DFT results

AlSiTe₃ (space group P-31m) | HSE06 | calculated band gap 1.72 eV
RaCa3Ti4O12 (space group I4mm) | r2SCAN+rVV10 | calculated band gap 2.58 eV
ordered Hg₀.₂Cd₀.₈S (space group R3m) | DD-RSH-CAM with spin-orbit coupling | calculated band gap 1.99 eV
Tl₂Ag₂GeTe₄ (space group Fmm2) | HSE06 | calculated band gap 0.71 eV
HfSnSe (space group P4/nmm) | r2SCAN | calculated band gap 0.00 eV
Na₄TeO₅ (space group P-1) | HSE06 | calculated band gap 4.02 eV
Eu2CuH6 (space group Fm-3m) | r2SCAN | calculated band gap 0.00 eV
In2SbP (space group I-42d) | HSE06+D3 | calculated band gap 0.99 eV
Mg₅Al₂ (space group Ibam) | r2SCAN | calculated band gap 0.00 eV
orthorhombic germanium telluride | HSE06 | calculated band gap 0.58 eV; vs expt.: GeTe (amorphous): optical gap = 0.7 eV (298 K, Tauc gap)
LiInSnO₄ (space group Imma) | HSE06 | calculated band gap 3.92 eV
HfTeSe₄ (space group P2/m) | HSE06+D3 | calculated band gap 1.04 eV